First-principles data

Ti3Cu2Al4 [C2/m]; PET-OMAD-S (machine-learned potential); bulk modulus: 112 GPa
AuIn2Bi [R3m]; SevenNet-0 (machine-learned potential); bulk modulus: 42 GPa
Si7C5Ge2 [R3m], at 4 GPa; LDA; density of states within about 0.4 eV of the Fermi level: 0.189 states/eV per atom
HfTi5Sn2O [Cm], on the lattice of Ti5CrSn2O; r²SCAN; density of states within about 0.2 eV of the Fermi level: 0.737 states/eV per atom
Zr4Ir2Co [R-3m], at 16 GPa; r²SCAN; net magnetic moment: 0.2 μB per atom
Hf2TiO5 [Cmc21], at 6 GPa; r²SCAN; lattice constant a: 3.939 Å; lattice constant b: 10.34 Å; lattice constant c: 10.35 Å; density: 7.643 g/cm³; mean distance to the nearest neighbour: 2.029 Å; shortest distance from Hf to its first shell of neighbours: 1.980 Å
Sc3InS6 [Cmc21]; HSE06; calculated smallest direct gap: 2.767 eV
CoPt4 [I4/mmm], +1.6% biaxial strain in the (001) plane, other dimensions held; PBEsol; density of states within about 0.2 eV of the Fermi level: 1.442 states/eV per atom; spin polarisation near the Fermi level: -12.23 %; largest spin moment on one atom: 1.969 μB; orbital moment of the most magnetic element: 0.066 μB; mean in-plane stress, positive in tension: 8.939 GPa